{"compound": "trigonal Fe2Ni", "space_group": "P-3m1, trigonal", "system": "-1.2% (0001) biaxial strain", "method": "DFT (PBE)", "magnetic moment [μB/atom]": 1.93}
{"compound": "InF2", "system": "2D form", "method": "DFT (PBE)", "mean distance to the nearest neighbour [Å]": 2.349, "height between the outermost atoms [Å]": 1.987, "mean distance from the In site to its 4 nearest neighbours [Å]": 2.349}
{"compound": "Ge3SSeTe", "space_group": "Cm", "method": "RPBE", "remark": "doubtful: it includes the strain energy of another functional's geometry", "formation energy [eV/atom]": -0.11}
{"compound": "rhombohedral CdSiN2", "space_group": "R3m, rhombohedral", "system": "ε_biax = +1% in the (0001) plane, all other strains zero", "method": "DFT (PBEsol)", "energy relative to the unstrained cell [meV/atom]": 2.228, "mean in-plane stress, positive in tension [GPa]": 3.052}
{"compound": "trigonal BeZn3S4", "space_group": "P3m1, trigonal", "method": "DFT (PBEsol)", "elastic Debye temperature [K]": 396.8}
{"compound": "Hg3Cd3SeTe5", "space_group": "P3m1", "system": "on the lattice of Hg3Zn3SeTe5", "method": "DFT (PBEsol)", "calculated band gap [eV]": 0.00}
{"compound": "hexagonal ScTi6W", "space_group": "P-6m2, hexagonal", "method": "PET-OMAD-S (machine-learned potential)", "lowest optical phonon at the zone centre (negative if imaginary) [cm⁻¹]": 84.70}
{"compound": "cubic WRu2", "space_group": "Fd-3m, cubic", "method": "DFT (PBE)", "formation energy [eV/atom]": 0.34}
{"compound": "cubic Sr", "space_group": "Im-3m, cubic", "method": "DFT (r2SCAN)", "density of states within about 0.2 eV of the Fermi level [states/eV per atom]": 1.477, "mean Fermi velocity [10⁵ m/s]": 2.979, "shear modulus (Hill average) [GPa]": 3.32, "Young's modulus (Hill average) [GPa]": 9.02, "elastic constant C11 [GPa]": 11.00, "elastic constant C12 [GPa]": 10.52, "measured": "Sr (Fm-3m): shear modulus 6.03 GPa, Young's modulus 15.7 GPa"}
{"compound": "orthorhombic PtIrGe2", "space_group": "Pmc2_1, orthorhombic", "system": "+1.6% (001) biaxial strain", "method": "PET-OMat-S (machine-learned potential)", "volume [Å³/atom]": 16.7}
{"compound": "IrNi3Ge2Si2", "space_group": "Pm", "method": "MACE-MPA-0 (machine-learned potential)", "volume [Å³/atom]": 13.5}
{"compound": "tetragonal BaSrNb2O6", "space_group": "P4/mmm, tetragonal", "method": "DFT (LDA)", "bulk modulus [GPa]": 206}